DFT results

With r2SCAN, we obtain for an O vacancy holding one H (charge 0; as H on metal; the missing O was bonded to 2 Ga and 1 Zn; nearest metals Ga at 1.9 Å, Ga at 1.9 Å, Zn at 2.0 Å, Ga at 3.6 Å and Ga at 3.6 Å) in Ga-Zn-O in the amorphous phase (Ga:Zn at. ratio 1:1) (remark: not checked against measurements; a learned potential made the glass; it may ionize in a larger cell; this form is never the stable one in HSE06) a standard deviation of the full EPR spectrum due to In, Ga and H hyperfine splittings of 139.4 mT, a residual In, Ga and H hyperfine-induced ESR width without the dominant nucleus (SD of the full spectrum about its centre) of 22.1 mT and a spin participation number divided by the number of atoms in the cell (N ≈ 160) of 0.029.
Calculations on the Σ65 (810)[001] symmetric tilt grain boundary in fcc Cu with PBEsol (remark: the same calculation in r2SCAN missed its lab check; a lower structure may exist; sensitive to the k-points; may depend on the cell's size) yield a grain-boundary energy, γGB of 0.820 J m⁻².